First-principles data

crystal, symmetry, system, theory, result
Fe6 Ni1 Pd5, "Immm, orthorhombic", -, DFT (PBEsol), cell volume per atom 12.8 Å3/atom
Mn1 Se8 Ti1, "P422, tetragonal", -, DFT (PBEsol), calculated VBM–CBM gap 0.00 eV
MgSnBi2, P4/mmm, -, PET-OMat-S (machine-learned potential), min. optical phonon freq. at Γ (imag. as negative) 29.52 cm^-1
Hg3 S2 Se4 Zn3, "P3m1, trigonal", -, SCAN0, calculated min. direct gap 1.439 eV
Hf1 La2 Mg1 O6, "R3̄, rhombohedral", -, DFT (PBEsol), directionally averaged hole effective mass (harmonic mean) 1.067 mₑ
Ni7 Pt3, "Amm2, orthorhombic", -, PBEsol+DMFT, largest persistent d-electron local moment in the paramagnet 0.356 μ_B; maximum instantaneous local moment of a d shell 1.062 μ_B; mass enhancement m*/m 1.988
La1 Pd1 Zn1, "Pnma, orthorhombic", -2% uniaxial strain along [001], HSE12s, calculated VBM–CBM gap 0.00 eV
Ba3Nb2HfO9, P-3m1, -, hybrid DFT (HSE06), calculated VBM–CBM gap 0.00 eV